First-principles data

Formula  Symmetry  System  Method  Remark  Result
Ru3Zn  P-6m2  +1% biaxial strain in the (10-10) plane  PET-OMat-S (machine-learned potential)  -  min. optical phonon freq. at Γ (imag. as negative) 85.79 cm⁻¹
Rh2Ni3  Immm  -  r2SCAN meta-GGA  doubtful: two programs disagree under PBEsol  magnetic moment per atom 0.91 μB/atom